First-principles data

PBEsol run on AuB4 (#166) finished: DOS within ~0.2 eV of EF = 0.280 states/eV per atom, orientationally averaged unscreened plasma frequency = 5.060 eV, ħω_p,ab = 5.204 eV, c-axis Drude plasma frequency = 4.761 eV, direction-averaged ρλ = 12.25 10⁻¹⁶ Ω m², ρλ figure of merit for basal-plane transport = 11.89 10⁻¹⁶ Ω m²